DFT results

crystal & case & functional & remark & E$_{seg}$,min (from a bulk Ir substitutional site, negative if bound) [eV] \\
\hline
Mn at the fcc Ir Σ9 (114)[1$\bar{1}$0] symmetric tilt GB & Γ = 1/1.25 atoms/nm² & r2SCAN & this method missed its lab check & -0.34 \\